Relaxed structures from a DFT study of one Br atom on free-standing graphene with a divacancy

They can include metastable forms, forms that only their symmetry keeps from distorting, and reference structures, such as a clean host or a free molecule. Many lattices were held, and may come from another functional. Learned potentials proposed many of the starting structures, and made any amorphous part.

A sheet (1 Br and 70 C atoms), relaxed in r2SCAN+rVV10:
71
Lattice="14.7365 0 0 -7.3683 12.7622 0 0 0 14" pbc="T T F"
C 12.99 0.008 5.802
C 1.797 0.053 5.838
C 4.297 0.305 5.785
C 6.75 0.348 5.774
C 9.199 0.386 5.776
C 11.648 0.453 5.789
C 1.698 1.499 5.838
C 13.858 1.51 5.821
C 4.237 1.714 5.805
C 6.703 1.773 5.795
C 9.14 1.803 5.798
C 11.537 1.846 5.806
C 0.431 2.196 5.831
C 2.959 2.333 5.826
C 5.466 2.467 5.808
C 7.917 2.507 5.809
C 10.345 2.536 5.812
C 12.796 2.451 5.822
C 0.529 3.712 5.826
C 3 3.791 5.823
C -1.887 3.861 5.828
C 5.477 3.892 5.825
C 7.926 3.932 5.836
C 10.375 3.946 5.834
C -0.638 4.521 5.824
C 1.777 4.488 5.821
C 4.24 4.574 5.824
C 6.705 4.64 5.841
C 11.629 4.604 5.836
C -3.075 6.016 5.843
C -0.602 5.959 5.816
C 1.834 5.954 5.809
C 4.288 6.028 5.822
C -1.818 6.69 5.826
C 0.627 6.686 5.802
C 3.071 6.73 5.806
C 5.527 6.802 5.837
C -1.79 8.104 5.815
C 0.658 8.122 5.785
C 3.12 8.188 5.789
C 5.581 8.267 5.828
C -3.012 8.818 5.841
C -0.563 8.829 5.786
C 1.889 8.87 5.775
C 4.364 8.976 5.794
C -2.979 10.222 5.812
C -0.554 10.257 5.768
C 1.901 10.297 5.762
C 4.406 10.435 5.775
C -1.775 10.957 5.771
C 0.662 10.99 5.76
C 3.128 11.05 5.763
C 5.683 11.274 5.798
C -4.269 12.317 5.809
C -1.825 12.376 5.772
C 0.62 12.412 5.766
C 3.079 12.462 5.772
C 9.159 4.657 5.85
C 6.732 6.076 5.858
C 9.186 6.072 5.877
C 10.44 6.743 5.867
C 7.963 6.808 5.89
C -4.264 8.157 5.88
C 7.999 8.234 5.922
C 9.256 8.897 5.94
C 6.821 9.043 5.869
C 6.886 10.528 5.865
C -4.182 10.912 5.858
C -5.41 10.296 5.982
C 8.225 11.252 6.157
Br -6.646 11.62 8.24

A sheet (1 Br and 70 C atoms, net moment 1 μB), relaxed in r2SCAN+rVV10:
71
Lattice="14.7365 0 0 -7.3683 12.7622 0 0 0 14" pbc="T T F"
C 1.778 0.054 5.839
C 4.277 0.302 5.792
C 6.728 0.344 5.781
C 9.177 0.38 5.778
C 11.624 0.445 5.787
C 1.68 1.499 5.84
C 13.846 1.528 5.819
C 4.218 1.712 5.81
C 6.683 1.77 5.798
C 9.121 1.798 5.794
C 11.52 1.84 5.799
C 0.415 2.201 5.831
C 2.94 2.33 5.828
C 5.447 2.463 5.811
C 7.898 2.502 5.805
C 10.326 2.531 5.802
C 12.778 2.45 5.814
C 0.511 3.716 5.825
C 2.981 3.79 5.825
C -1.907 3.862 5.819
C 5.457 3.889 5.825
C 7.907 3.928 5.827
C 10.356 3.942 5.819
C -0.658 4.52 5.819
C 1.758 4.488 5.823
C 4.22 4.571 5.826
C 6.686 4.635 5.834
C 11.61 4.602 5.821
C 9.139 4.652 5.835
C -3.095 6.014 5.828
C -0.622 5.96 5.812
C 1.814 5.953 5.811
C 4.267 6.025 5.823
C 6.712 6.072 5.849
C -1.839 6.688 5.817
C 0.606 6.684 5.803
C 3.05 6.725 5.809
C 10.419 6.74 5.849
C 5.505 6.797 5.833
C -1.812 8.104 5.81
C 0.636 8.119 5.789
C 3.097 8.183 5.793
C 5.558 8.262 5.824
C -3.033 8.816 5.832
C -0.585 8.826 5.788
C 1.866 8.865 5.78
C 4.34 8.968 5.795
C -3 10.221 5.81
C -0.576 10.254 5.774
C 1.877 10.293 5.77
C 4.38 10.426 5.777
C -1.797 10.954 5.777
C 0.639 10.986 5.769
C 3.104 11.043 5.768
C 5.653 11.26 5.797
C -4.29 12.316 5.813
C -1.846 12.374 5.78
C 0.599 12.409 5.773
C 3.054 12.455 5.775
C 5.587 12.748 5.8
C 9.165 6.068 5.859
C 7.944 6.802 5.875
C -4.286 8.154 5.866
C 7.979 8.23 5.907
C 9.235 8.894 5.926
C 6.799 9.034 5.862
C 6.862 10.52 5.861
C -4.204 10.91 5.855
C -5.432 10.295 5.972
C 8.203 11.247 6.151
Br -6.687 11.603 8.232

A sheet (1 Br and 70 C atoms, net moment 0.8 μB), relaxed in r2SCAN+rVV10:
71
Lattice="14.7365 0 0 -7.3683 12.7622 0 0 0 14" pbc="T T F"
C 4.301 0.292 5.703
C 6.759 0.34 5.706
C 9.207 0.378 5.707
C 11.648 0.444 5.716
C 1.695 1.467 5.683
C 4.246 1.703 5.692
C 6.715 1.764 5.698
C 9.153 1.795 5.7
C 11.555 1.836 5.704
C 0.456 2.201 5.692
C 2.963 2.311 5.684
C 5.474 2.455 5.692
C 7.929 2.497 5.697
C 10.357 2.528 5.699
C 12.807 2.451 5.721
C 0.547 3.71 5.698
C 3.01 3.776 5.684
C -1.874 3.861 5.717
C 5.488 3.882 5.686
C 7.94 3.923 5.694
C 10.39 3.937 5.702
C -0.624 4.517 5.714
C 1.791 4.482 5.69
C 4.252 4.563 5.683
C 6.718 4.629 5.688
C 9.17 4.646 5.698
C 11.644 4.599 5.709
C 1.85 5.95 5.695
C -3.061 6.012 5.712
C -0.586 5.954 5.713
C 4.304 6.022 5.684
C 6.75 6.067 5.687
C 9.197 6.064 5.7
C -1.805 6.684 5.716
C 0.643 6.68 5.706
C 3.088 6.725 5.69
C 10.452 6.737 5.707
C 5.542 6.798 5.683
C 7.978 6.793 5.692
C -1.778 8.101 5.718
C 0.675 8.118 5.71
C -4.252 8.151 5.711
C 3.14 8.184 5.694
C 8.016 8.233 5.692
C 5.603 8.267 5.683
C -2.997 8.81 5.717
C -0.547 8.823 5.717
C 1.904 8.864 5.706
C 9.265 8.891 5.704
C 4.381 8.969 5.689
C 6.848 9.039 5.684
C -2.966 10.22 5.718
C -5.418 10.303 5.706
C -0.537 10.25 5.717
C 1.918 10.291 5.711
C 4.428 10.432 5.696
C 6.945 10.56 5.683
C -4.159 10.909 5.714
C -1.76 10.952 5.717
C 0.677 10.983 5.714
C 3.144 11.042 5.711
C -6.481 11.237 5.695
C 5.689 11.266 5.69
C -4.264 12.302 5.706
C -1.817 12.368 5.71
C 0.63 12.406 5.709
C 3.086 12.453 5.713
C 5.612 12.735 5.744
C -5.604 12.756 5.695
C -0.856 1.532 5.752
Br 13.831 0.533 8.317

A sheet (1 Br and 70 C atoms, net moment 1 μB), relaxed in r2SCAN+rVV10:
71
Lattice="14.7365 0 0 -7.3683 12.7622 0 0 0 14" pbc="T T F"
C 9.168 1.79 6.045
C 10.382 2.514 6.034
C 7.951 3.917 6.045
C 10.401 3.926 6.043
C 9.18 4.632 6.05
C 9.207 0.374 6.086
C 11.665 0.42 6.124
C 6.73 1.775 6.11
C 11.581 1.821 6.07
C 12.837 2.449 6.123
C 5.5 2.48 6.14
C 7.947 2.495 6.051
C -1.867 3.872 6.115
C 5.499 3.902 6.094
C 4.269 4.604 6.112
C 6.727 4.624 6.064
C 11.647 4.601 6.083
C -3.071 6.017 6.129
C 4.286 6.033 6.112
C 6.738 6.048 6.092
C 9.195 6.046 6.106
C 3.064 6.739 6.145
C 5.515 6.762 6.11
C 7.97 6.758 6.137
C 0.621 12.413 6.132
C 3.081 12.442 6.117
C 6.757 0.354 6.158
C -0.802 1.579 6.228
C 0.554 3.788 6.211
C 3.04 3.873 6.161
C 1.797 4.548 6.184
C -0.635 4.56 6.154
C -0.613 5.994 6.157
C 1.828 5.992 6.163
C -1.835 6.715 6.167
C 0.614 6.714 6.172
C 10.439 6.732 6.154
C -1.821 8.136 6.239
C 0.632 8.143 6.185
C 3.093 8.182 6.162
C 5.533 8.192 6.159
C -0.592 8.849 6.229
C 1.86 8.873 6.172
C 4.328 8.931 6.183
C -0.589 10.271 6.24
C 1.87 10.295 6.158
C 4.364 10.388 6.21
C 0.635 10.993 6.17
C 3.101 11.031 6.155
C 5.6 12.666 6.227
C 4.28 1.758 6.257
C 0.497 2.31 6.307
C 3.038 2.455 6.26
C -4.277 8.143 6.276
C 7.985 8.176 6.253
C -3.043 8.844 6.337
C 6.761 8.903 6.256
C -1.812 10.975 6.339
C 5.615 11.176 6.306
C -1.822 12.394 6.279
C 4.325 0.341 6.365
C 9.235 8.846 6.361
C 1.808 1.73 6.463
C -3.032 10.258 6.472
C 6.773 10.331 6.46
C -5.471 10.233 6.67
C -4.24 10.955 6.698
C -4.229 12.383 6.672
C 2.007 0.408 6.84
C 8.018 10.82 6.836
Br -6.677 12.361 7.966

A sheet (1 Br and 70 C atoms, net moment 1 μB), relaxed in r2SCAN+rVV10:
71
Lattice="14.7365 0 0 -7.3683 12.7622 0 0 0 14" pbc="T T F"
Br -0.001 0.001 6.512
C 1.925 0.509 6.799
C -0.524 1.923 6.799
C 7.89 10.839 6.794
C 5.44 12.254 6.794
C 11.682 0.314 6.95
C -5.572 10.275 6.949
C 11.705 1.75 6.97
C 1.909 1.867 6.985
C 12.937 2.488 6.952
C 0.66 2.588 6.985
C 6.705 10.174 6.979
C 5.456 10.895 6.979
C -4.34 11.013 6.969
C -4.316 12.449 6.951
C 4.296 0.379 7.119
C 10.479 2.457 7.111
C -1.822 3.911 7.12
C 9.188 8.852 7.117
C -3.114 10.305 7.109
C 3.07 12.384 7.118
C 9.217 0.343 7.181
C 6.755 0.357 7.235
C 4.32 1.794 7.221
C 9.236 1.758 7.179
C 3.117 2.539 7.215
C 10.463 3.883 7.179
C 0.638 3.971 7.215
C -0.608 4.639 7.221
C 11.679 4.608 7.182
C -3.071 6.03 7.235
C 10.436 6.733 7.234
C 7.974 8.123 7.218
C -4.314 8.155 7.18
C 6.727 8.792 7.211
C -3.098 8.879 7.177
C 4.248 10.223 7.211
C -1.871 11.004 7.177
C 3.046 10.968 7.218
C -1.852 12.42 7.181
C 0.611 12.406 7.234
C 6.774 1.772 7.275
C 5.551 2.487 7.315
C 8.009 2.47 7.263
C 8.004 3.887 7.308
C 9.233 4.59 7.263
C 9.22 6.009 7.275
C -0.624 6.052 7.314
C 7.989 6.71 7.313
C -1.855 6.754 7.274
C -1.868 8.172 7.262
C -0.638 8.876 7.306
C -0.644 10.292 7.262
C 1.815 10.275 7.313
C 0.591 10.991 7.273
C 3.094 3.937 7.365
C 5.546 3.898 7.399
C 1.86 4.649 7.364
C 4.318 4.618 7.445
C 6.776 4.595 7.388
C 1.838 6.05 7.444
C 6.765 6.01 7.397
C 5.527 6.713 7.444
C 0.601 6.753 7.397
C 3.048 8.145 7.443
C 5.506 8.113 7.361
C 0.589 8.168 7.387
C 4.271 8.826 7.361
C 1.819 8.865 7.396
C 4.299 6.026 7.488
C 3.066 6.737 7.487
